Calculated properties

Calculations on the (11-20) TiWCP surface [R3m, rhombohedral] (6.3 Å film) with DFT (r2SCAN) yield a specific surface energy of 2.13 J/m².

Calculations on ordered BeCd0.5Zn0.5Se2 [Cm, monoclinic] with DFT-PBEsol yield a volume per atom of 20.6 Å³ per atom.

With DFT-PBE, we obtain for ordered Mg0.1Zn0.1Cd0.8Se [Pm, monoclinic] an enthalpy of formation of -0.68 eV atom⁻¹.

In the lab, bulk Ga2O3 (α (corundum), R-3c) shows a smallest direct gap of 5.3 eV. With HSE06@PBE, we obtain for the (10-11) alpha-gallium(III) oxide surface [R-3c, rhombohedral] (6.3 Å film) a calculated smallest direct gap of 3.986 eV.

Calculations on the (11-20) surface of delafossite PdCoO2 [R-3m] (5.6 Å film) with DFT (LDA) yield a specific surface energy of 2.05 J/m².

Calculations on YLuO3 [P3m1] with HSE06@PBE yield a calculated smallest direct gap of 5.960 eV.

Calculations on a (001) film of SrTe (about 13 Å thick, with Sn for the outermost Sr) with PW91 yield a conduction band minimum below the vacuum level of 3.85 eV.

With DFT-PBEsol, we obtain for a neutral vacant In site (Vac_{In}) (site 4 of 4) in ordered In0.8Al0.2P [Cm, monoclinic] (30-atom cell, from the pure elements) a formation energy E_f of 4.31 eV.